{"formula": "isolated He⁰–Sc⁰ atom pair", "case": "lowest electronic state found", "xc": "scalar-relativistic r²SCAN", "highest occupied orbital energy (0.25 Å apart) [eV]": -3.46, "highest occupied orbital energy (0.3 Å apart) [eV]": -3.51, "highest occupied orbital energy (0.35 Å apart) [eV]": -3.49, "highest occupied orbital energy (0.4 Å apart) [eV]": -3.53, "highest occupied orbital energy (0.45 Å apart) [eV]": -3.54, "highest occupied orbital energy (0.5 Å apart) [eV]": -3.35}